Simulation summary

* Cs2BiOF5 (No. 107): GGA-PBEsol volume 22.5 Å3/atom
* K2TeBr3Cl3 (Cm): HSE (remark: doubtful) me* 0.77 m0